DFT results

compound, symmetry, case, theory, density of states within about 0.4 eV of the Fermi level [states/eV per atom]
Ti2LaBaO5, "P4/mmm, no. 123", -, MGGAC, 0.343
BaCaTa2O6, P4/mmm, "neutral O vacancy (2-fold site), 30-atom cell", DFT (PBEsol), 0.261